Calculated properties

Task: estimate the GGA-PBEsol result for a neutral cobalt vacancy (V<sub>Co</sub>) (next to 10 Co and 2 Ni) in Co<sub>5</sub>Ni [P-62m] (36-atom simulation cell).
Answer: mean outward shift of the defect site's first shell of neighbours -0.020 Å and largest shift of a host atom 0.036 Å

Task: estimate the GGA-PBEsol result for Sr<sub>4</sub>CaO<sub>5</sub> [I4/m].
Answer: hole mass (harmonic mean over directions) 0.828 m_e, shear modulus (Hill average) 62.13 GPa, Young's modulus (Hill average) 153.5 GPa, elastic constant C11 185.7 GPa and elastic constant C12 55.20 GPa

Q: What does SOGGA give for neutral copper on the platinum site (Cu<sub>Pt</sub>) in PtAu<sub>2</sub>Cu<sub>3</sub> [C2/m] (36-atom simulation cell)?
A: The density of states within about 0.4 eV of the Fermi level is 0.302 states/eV per atom.

Task: estimate the HSE result for La<sub>3</sub>AlO [Cmcm].
Answer: density of states within about 0.4 eV of the Fermi level 0.674 states/eV per atom

Task: estimate the r²SCAN result for a (001) film of Fe5Ni6Ge (about 10 Å thick (on the ordered crystal's own axes), with Co for the outermost Fe).
Answer: work function 4.6 eV

Q: What does r²SCAN give for the (11-20) facet of FeCo<sub>4</sub>Ni [P3m1] (4.9 Å thick film) (remark: doubtful: the cells may differ in a second way, such as a distortion that only some of them made, so their differences needn't come from the stated change)?
A: The surface energy is 2.4 J/m².

Task: estimate the HSE result for the (100) surface of BaSe2S [P-421m] (7.1 Å film).
Answer: electron affinity 3.5 eV

Task: estimate the MS0 result for Cs<sub>2</sub>Ca<sub>2</sub>H<sub>2</sub>Cl<sub>3</sub>F [Fmmm].
Answer: hole mass (harmonic mean over directions) 1.171 m_e